Calculated properties

CuInO2 in R3m, (11-20) surface, 3.5 Å film
functional: PBE
mean distance to the nearest neighbour: 1.961 Å
distance between the film's outermost nuclei: 2.192 Å
shortest distance between two atoms: 1.887 Å

CuGaSSe in Cc, (010) surface, 7.7 Å film
functional: PBEsol
surface energy: 0.45 J/m2

ZnCdSe₂(112̄0) slab in P3m1, 6.2 Å slab
functional: r²SCAN
mean distance to the nearest neighbour: 2.460 Å
distance between the film's outermost nuclei: 4.644 Å
shortest distance between two atoms: 2.377 Å

hafnium(IV) silicate (HfSiO₄) in Cmmm, substitutional antimony impurity at the silicon site (Sb_{Si}), site fraction 1/4
functional: PBEsol
lattice constant a: 6.491 Å
lattice constant b: 6.545 Å
lattice constant c: 3.016 Å
mean distance from the doped site to its 6 nearest neighbours: 2.101 Å
change in volume per atom: 5.723 %

Cr2In in I4/mmm, (100) surface, 9.0 Å film
functional: PBEsol
density of states within about 0.2 eV of the Fermi level: 0.765 states/eV per atom

SnIn₃ in Cmmm
functional: PBE
energy of formation: 0.01 eV/atom

Ge₃Sn₃N₈ in C2
functional: PET-MAD-S 1.6 (machine-learned potential)
energy of formation: 0.07 eV/atom

Al₃B₅N₈ in Cm, substitutional carbon impurity at the nitrogen site (C_{N}) (site 4 of 6), site fraction 1/16
functional: PBEsol
lattice constant a: 9.758 Å
lattice constant b: 5.470 Å
lattice constant c: 4.869 Å
mean distance from the doped site to its 2 nearest neighbours: 1.585 Å
change in volume per atom: 0.887 %

Si₃C in Imm2
functional: PBEsol
volume: 14.8 Å³/atom

Sc₂PBr₂Cl in Pmmm
functional: r²SCAN
density of states within about 0.4 eV of the Fermi level: 0.281 states/eV per atom

MAX-phase AlTi₂N, substitutional sulfur impurity at the nitrogen site (S_{N}), site fraction 1/8
functional: PBE
remark: doubtful: it includes the strain energy of another functional's geometry
substitution energy: 2.51 eV

ZnCdSSe(112̄0) slab in R3m, 6.0 Å slab
functional: PBE+D3(BJ)
electron affinity: 3.84 eV

Zr6CN5 in C2/m, (100) surface, 4.8 Å film
functional: PW91
density of states within about 0.2 eV of the Fermi level: 0.452 states/eV per atom

SiSeS in Pban, As substituting for Se, 1 in 16
functional: PBE+D3(BJ)
lattice constant a: 5.534 Å
lattice constant b: 9.739 Å
lattice constant c: 11.36 Å
mean distance from the doped site to its 2 nearest neighbours: 2.356 Å
change in volume per atom: -0.557 %

cubic Laves phase yttrium dialuminide, neutral yttrium-site vacancy (V_{Y}), 24-site supercell
functional: LDA
density of states within about 0.4 eV of the Fermi level: 0.473 states/eV per atom

CoFeB₂, (010)-oriented slab, around 8 Å in thickness, indices relative to the ordered structure's axes, outermost Fe exchanged for Mn
functional: PBEsol
net moment: 0.47 μB/atom